{"formula": "Al₂PAs", "sg": "R3̄m, #166", "xc": "HSE12s", "density of states N(E) averaged over approximately EF ± 0.4 eV [states/eV per atom]": 0.253}
{"formula": "YbNi₄As₂", "sg": "P4₂/mnm, #136", "xc": "PBEsol", "density of states N(E) averaged over approximately EF ± 0.4 eV [states/eV per atom]": 1.969}
{"formula": "Zr₅Ge₃N", "sg": "P6₃/mcm, #193", "case": "hafnium-for-zirconium substitution (HfZr) (8-fold site), Hf doping level: 10%", "xc": "PBEsol", "density of states N(E) averaged over approximately EF ± 0.4 eV [states/eV per atom]": 0.452}
{"formula": "Mn₄ZnN₃", "sg": "P6₃/mmc, #194", "case": "cadmium-for-zinc substitution (CdZn), Cd doping level: 25%", "xc": "LDA", "density of states N(E) averaged over approximately EF ± 0.4 eV [states/eV per atom]": 0.755, "DOS spin polarization near EF [%]": -2.88, "total spin magnetic moment of the cell [μB]": 42.22, "maximum site-projected spin moment [μB]": 2.738}
{"formula": "Ca4YSe5", "sg": "I4/m", "case": "P substituting for Se (next to 4 Ca and 2 Y), 1 in 15", "xc": "PBEsol", "density of states N(E) averaged over approximately EF ± 0.4 eV [states/eV per atom]": 0.187}
{"formula": "YTiAu₆", "sg": "Pmm2, #25", "case": "neutral gold vacancy (VAu) (site 2 of 4), supercell of 32 atoms", "xc": "PBEsol", "density of states N(E) averaged over approximately EF ± 0.4 eV [states/eV per atom]": 0.526}
{"formula": "Ta10Ge7", "sg": "P-31m", "case": "Sn substituting for Ge (6-fold site), 1 in 14", "xc": "mBEEF", "density of states N(E) averaged over approximately EF ± 0.4 eV [states/eV per atom]": 0.483}
{"formula": "RhSn₂", "sg": "I4/mcm, #140", "case": "niobium-for-rhodium substitution (NbRh), 1 out of 8", "xc": "PBEsol", "density of states N(E) averaged over approximately EF ± 0.4 eV [states/eV per atom]": 0.416}
{"formula": "Y₅As₃", "sg": "P6₃/mcm, #193", "case": "strontium-for-yttrium substitution (SrY) (15-fold site), 1 out of 20", "xc": "HSE06", "density of states N(E) averaged over approximately EF ± 0.4 eV [states/eV per atom]": 0.573}
{"formula": "Mg₅GaSn", "sg": "P4/mmm, #123", "xc": "PBEsol", "density of states N(E) averaged over approximately EF ± 0.4 eV [states/eV per atom]": 0.318}
{"formula": "Pt9InSn2", "sg": "P4/mmm", "case": "neutral Pt vacancy (site 3 of 4), 24-atom cell", "xc": "PBEsol", "density of states N(E) averaged over approximately EF ± 0.4 eV [states/eV per atom]": 0.494}
{"formula": "SrMg₂Sn₄", "sg": "P1̄, #2", "xc": "HSEsol", "density of states N(E) averaged over approximately EF ± 0.4 eV [states/eV per atom]": 0.310}